{"formula": "monoclinic hafnia", "sg": "P2₁/c", "case": "Lu(Hf)-Cuᵢ pair, charge 0, atom: Lu with 7 O at 2.20 to 2.30 Å and 1 Cu at 2.70 Å, part of the defect", "xc": "r²SCAN ΔSCF", "remark": "such values missed their lab check, which had only other elements", "core-level Lu 4d binding-energy shift (relative to Lu on Hf's site at charge -1) [eV]": 0.30, "initial-state part of the Lu 4d shift (relative to Lu on Hf's site at charge -1) [eV]": 0.40, "final-state (screening) part of the Lu 4d shift (relative to Lu on Hf's site at charge -1) [eV]": -0.10}
{"formula": "α-quartz SiO2", "sg": "P3221", "case": "Zr on Si's site next to interstitial Na, charge 0, spin 1/2, about C1 symmetry, nucleus: Zr with 4 O at 1.97 to 2.06 Å, part of the defect and with the most spin", "xc": "HSE06", "remark": "hardly checked against measurements for such a metal; this charge is never the stable one; the orbital term is left out, and may be large; the isotropic part lacks core polarization", "axial ⁹¹Zr hyperfine coupling b (A∥ = a + 2b) [MHz]": 13.4}